Calculated properties

A neutral F vacancy (site 1 of 3) in CsY2F7 [Cmmm] (40-atom cell) was studied in LDA, where its total magnetization of the cell equals 1 μB and its largest local magnetic moment (spin contribution) equals 0.532 μB. Within r2SCAN+D3(BJ), an As_S center (site 1 of 5) in monoclinic tin platinum sulfide Sn3Pt2S10 [No. 12] (1/30 substitution) is found to have a total magnetization of the cell of 1 μB and a largest local magnetic moment (spin contribution) of 0.328 μB. Within BEEF-vdW, a Pt_Co center (site 1 of 3) in monoclinic Sc6IrCo5 intermetallic [No. 12] (1/15 substitution) (remark: doubtful) is found to have a total magnetization of the cell of 3.236 μB. Within PBEsol+SOC, a Re_As center (6-fold site) in monoclinic As2Se3 [No. 12] (1/12 substitution) (remark: doubtful: the moment doesn't fit the electron count, so bands are partly filled on this k-mesh) is found to have a total magnetization of the cell of 1.486 μB, a largest local magnetic moment (spin contribution) of 0.870 μB and a largest magnitude of the atomic orbital moment μ_L of 0.109 μB. A Mn_Sn center in stannite Cu2HgSnTe4 (1/4 substitution) was studied in LDA (remark: doubtful: the moment doesn't fit the electron count, so bands are partly filled on this k-mesh), where its total magnetization of the cell equals 3.236 μB and its largest local magnetic moment (spin contribution) equals 4.115 μB. Within r²SCAN, Zn substituting for Cu in TiCoCu [P4/nmm] (1 in 8) (remark: doubtful) is found to have a total magnetization of the cell of 5.59 μB. Within optB86b-vdW, a Bi_Mg center in chalcopyrite MgGeP2 (1/10 substitution) is found to have a total magnetization of the cell of 0.915 μB and a largest local magnetic moment (spin contribution) of 0.201 μB. Within GGA-PBEsol, a Te_I center in orthorhombic Zn2NI [No. 62] (1/8 substitution) is found to have a total magnetization of the cell of 1 μB and a largest local magnetic moment (spin contribution) of 0.348 μB. A Cl_F center in rhombohedral francium rhodium fluoride FrRhF6 [No. 148] (1/18 substitution) was studied in r²SCAN, where its total magnetization of the cell equals 6 μB and its largest local magnetic moment (spin contribution) equals 1.119 μB. A La_Zr center in monoclinic zirconium sulfide ZrS3 [No. 11] (1/8 substitution) was studied in rVV10, where its total magnetization of the cell equals 1 μB and its largest local magnetic moment (spin contribution) equals 0.078 μB. Within r²SCAN, a Cu_Ge center in double perovskite MgLa2GeO6 (1/4 substitution) is found to have a total magnetization of the cell of 1 μB and a largest local magnetic moment (spin contribution) of 0.592 μB. A Ta_In center in D019 Ni3In (1/6 substitution) was studied in GGA-PBEsol (remark: doubtful), where its total magnetization of the cell equals 0.000 μB. Within r2SCAN+rVV10, a neutral Te_i center in trigonal BaFeTeO6 [No. 149] (calculated in a cell of 27 atoms) (remark: doubtful: the run may have ended in a false, metastable or unconverged electronic or spin state) is found to have a total magnetization of the cell of 16 μB. Sb substituting for Te in Hg2Zn2Se3Te [R3m] (1 in 4) was studied in GGA-PBEsol (remark: doubtful: the moment doesn't fit the electron count, so bands are partly filled on this k-mesh), where its total magnetization of the cell equals 0.636 μB and its largest local magnetic moment (spin contribution) equals 0.120 μB. Within WC, an As_O center (next to 4 Ca) in cubic pyrochlore Ca2Ta2O7 (1/28 substitution) is found to have a total magnetization of the cell of 1 μB and a largest local magnetic moment (spin contribution) of 0.629 μB. A Bi_Zr center in tetragonal barium zirconium titanium oxide Ba2ZrTiO6 [No. 99] (1/4 substitution) was studied in r2SCAN+D3(BJ) (remark: doubtful), where its total magnetization of the cell equals 1 μB. A Ge_Bi center (next to 2 S and 4 Te) in a sheet of Bi2Sb4S4Te5 (1/4 substitution) was studied in r²SCAN (remark: doubtful), where its total magnetization of the cell equals 1 μB. Within GGA-PBEsol, Nb substituting for Si in SrSiO3 [Pm-3m] (12.5% Nb) is found to have a total magnetization of the cell of 1 μB and a largest local magnetic moment (spin contribution) of 0.502 μB. An As_C center in trigonal K2PtC6N6 [No. 162] (1/18 substitution) was studied in r²SCAN, where its total magnetization of the cell equals 1 μB and its largest local magnetic moment (spin contribution) equals 0.521 μB. A Bi_Se center in hexagonal WSSe [No. 187] (12.5% Bi doping) was studied in r2SCAN+D3(BJ) (remark: doubtful: the moment doesn't fit the electron count, so bands are partly filled on this k-mesh), where its total magnetization of the cell equals 0.750 μB and its largest local magnetic moment (spin contribution) equals 0.114 μB. Within r²SCAN, a P_O center (site 6 of 6) in monoclinic calcium lanthanum niobium oxide Ca2LaNbO6 [No. 7] (1/24 substitution) is found to have a total magnetization of the cell of 1 μB and a largest local magnetic moment (spin contribution) of 0.458 μB. Cadmium-site vanadium in chalcopyrite CdGeP2 [No. 122] (25% V doping) was studied in TASK, where its total magnetization of the cell equals 3 μB and its largest local magnetic moment (spin contribution) equals 2.549 μB. A neutral In vacancy (site 3 of 3) in a sheet of In7GaSe8 (32-atom cell) was studied in r²SCAN (remark: doubtful), where its total magnetization of the cell equals 0.333 μB and its largest local magnetic moment (spin contribution) equals 0.049 μB. A neutral O_i center in rhombohedral zinc bismuth manganese oxide ZnBi2MnO6 [No. 146] (calculated in a cell of 30 atoms) was studied in GAM, where its total magnetization of the cell equals 9 μB and its largest local magnetic moment (spin contribution) equals 2.961 μB. Within LDA, a Sn_Al center in trigonal In7AlAs3Sb5 [No. 156] (1/4 substitution) (remark: doubtful: the moment doesn't fit the electron count, so bands are partly filled on this k-mesh) is found to have a total magnetization of the cell of 0.701 μB and a largest local magnetic moment (spin contribution) of 0.176 μB. A Zn_Co center in tetragonal Ir2CoNi intermetallic [No. 139] (11.1% Zn doping) was studied in r²SCAN (remark: doubtful), where its total magnetization of the cell equals 31.22 μB. A neutral V_F center in trigonal cesium sodium lead fluoride CsNaPbF6 [No. 149] (calculated in a cell of 27 atoms) was studied in AM05, where its total magnetization of the cell equals 1 μB and its largest local magnetic moment (spin contribution) equals 0.334 μB. Hg substituting for Al (site 6 of 6) in Al2O3 [Pm] (1 in 12) was studied in r²SCAN, where its total magnetization of the cell equals 1 μB and its largest local magnetic moment (spin contribution) equals 0.249 μB. A Ni_Ga center (6-fold site) in beta-Ga2O3 (25% Ni doping) was studied in LDA+U, where its total magnetization of the cell equals 3 μB and its largest local magnetic moment (spin contribution) equals 2.069 μB. Within r2SCAN+D3(BJ), a Sn_Al center in monoclinic Na2Al2SSe3 [No. 5] (1/8 substitution) is found to have a total magnetization of the cell of 1 μB and a largest local magnetic moment (spin contribution) of 0.184 μB. Within LAK, an As_O center in cubic AcOH [No. 216] (1/8 substitution) is found to have a total magnetization of the cell of 1 μB and a largest local magnetic moment (spin contribution) of 0.336 μB. Within r2SCAN+rVV10, a neutral V_Cl center in monoclinic Mn2SCl2 [No. 12] (calculated in a cell of 30 atoms) (remark: doubtful) is found to have a total magnetization of the cell of 0.284 μB and a largest local magnetic moment (spin contribution) of 4.441 μB.